Calculated properties

Compound  Case  Functional  Remark  Result
isolated slab with 6 metal-atom layers built from bulk P42/nmc ZrO₂ in the (001) orientation  orientation referred to a 3.6 Å × 3.6 Å × 5.2 Å cell, in-plane strain εxx = εyy = +3%, uncovered faces, symmetry kept fixed  one-shot HSE06 on r2SCAN+rVV10 orbitals and geometries  this method missed its lab check; keeps its phase only while its symmetry is held; the k-mesh can miss a band edge  IP (bulk VBM, average of both sides) 8.41 eV
free-standing Hf₀.₅Zr₀.₅O₂ slab (parent phase: polar orthorhombic Pca21, orientation: (111), cation layers: 5)  polar direction c, Hf/Zr/Hf/Zr plane sequence, per 45 Å² cell the positive face gains 1 Cl⁻ and the negative face an equal number of H⁺  r2SCAN+rVV10  not checked against measurements; sensitive to the arrangement of H; the k-mesh can miss a band edge  surface ionization energy at the positive end of the polarization 7.30 eV; ionization energy of the negative polar surface 5.87 eV; electron affinity of the positive polar surface 3.33 eV; E_vac − E_CBM at the negative polar face 1.89 eV; calculated band gap (counting any surface states) 3.98 eV
a free-standing (011) film of 8 cation layers cut from polar orthorhombic (Pca21) HfO2  polar axis c, 1×2 cell, with 3 × (OH⁻ added on the positive face and H⁺ added on the negative face) per 74 Å² cell  one-shot HSE06 on r2SCAN+rVV10 orbitals and geometries  not checked against measurements; it may have no barrier to the lower form; sensitive to the arrangement of H; only metastable; the k-mesh can miss a band edge  surface ionization energy at the positive end of the polarization 8.06 eV; ionization energy of the negative polar surface 5.83 eV; electron affinity of the positive polar surface 3.68 eV; E_vac − E_CBM at the negative polar face 1.45 eV; calculated band gap (counting any surface states) 4.38 eV